MnNiS4, point defect P_S (next to 1 Mn and 2 Ni) in a sheet, sublattice concentration 1/24 by HISS (remark: doubtful) => ionization potential 6.17 eV
Nb3WMo2 in Cmmm, (100) surface, 6.8 Å film by DFT-PBEsol (remark: doubtful: the cells may differ in a second way, such as a distortion that only some of them made, so their differences needn't come from the stated change) => surface energy γ 3.00 J m⁻²